We ran HSE on a (0001)-oriented slab of Cr2Mn (approx. thickness: 12 Å, orientation: {111} (parent cubic basis)) and found that its density of states within about 0.2 eV of the Fermi level is 0.543 states/eV per atom. When a (110)-oriented surface of Mg2NbPd3 (#123) (6.2 Å thick film) is calculated with HSE, the calculated band gap is 0.00 eV. When As substituting for Si (site 5 of 8) in GeSi8C (Imm2) (1 in 40) is calculated with GFN1-xTB (tight binding), the density of states within about 0.4 eV of the Fermi level is 0.170 states/eV per atom. We ran r²SCAN on BaMnS2O8 (#150) and found that its largest spin moment on one atom is 4.444 μB. When TiSiO4 (#186) is calculated with GGA-PBEsol, the mean electronic relative permittivity is 2.595, the long-wavelength refractive index (mean over directions) is 1.611 and the birefringence (extraordinary less ordinary index) is 0.004. When Ti substituting for Ni in CuAl2-type Ta2Ni (I4/mcm) (1 in 8) is calculated with r2SCAN+rVV10, the substitution energy is 2.00 eV. We ran r²SCAN on Mg3MoN3 (#63) and found that its density of states within about 0.4 eV of the Fermi level is 0.124 states/eV per atom. When As substituting for Bi in BaAgBi (P-6m2) (12.5% As) is calculated with optPBE-vdW, the density of states within about 0.4 eV of the Fermi level is 0.242 states/eV per atom. We ran MS-B86bl on a neutral V_Ir center (5-fold site) in NpIr2Si2 (#67) (30-atom supercell) (remark: not the ground state) and found that its density of states within about 0.4 eV of the Fermi level is 0.964 states/eV per atom, its spin polarisation near the Fermi level is 48.35 %, its net spin moment of the cell is 20.67 μB and its largest spin moment on one atom is 3.443 μB. We ran HSE on In8P7N (#156) and found that its calculated band gap is 0.50 eV. We ran r²SCAN on a neutral V_Cd center (site 3 of 4) in Cd4ZnSe2Te3 (#44) (30-atom supercell) and found that its calculated widest gap near the Fermi level is 1.048 eV and its calculated gap between filled and empty levels is 0.000 eV. When SrCa4MgO6 (C2/m) is calculated with r²SCAN, the calculated band gap is 4.31 eV. We ran N12 on a (10-10)-oriented surface of CaCu2Al (#194) (3.6 Å thick film) and found that its work function is 2.84 eV. When vanadium on a lattice site in α-Fe (1-in-32 replacement) is calculated with GGA-PBEsol (remark: doubtful), the density of states within about 0.4 eV of the Fermi level is 0.883 states/eV per atom, the spin polarisation near the Fermi level is 32.51 %, the net spin moment of the cell is 64.5 μB and the largest spin moment on one atom is 2.371 μB. When a (110)-oriented surface of CsCl-type OsAl (12.7 Å thick film) is calculated with r²SCAN, the work function is 4.93 eV. We ran SevenNet-l3i5 (machine-learned potential) on HfZr3Co4Ni4In4 (#215) and found that its shear modulus (Hill average) is 33.61 GPa, its Young's modulus (Hill average) is 93.41 GPa, its highest zone-centre vibration of the computed cell is 174.6 cm⁻¹, its energy of mixing from HfCoNiIn and ZrCoNiIn in the F-43m structure is -0.468 meV/atom, its Poisson's ratio (Hill average) is 0.390 and its longitudinal speed of sound in a polycrystal is 4.518 km/s.